DFT results

Co2ZrSi2 in I4/mmm, Al substituting for Si, 1 in 10
functional: PET-MAD-S 1.6 (machine-learned potential)
substitution energy E_sub: 1.11 eV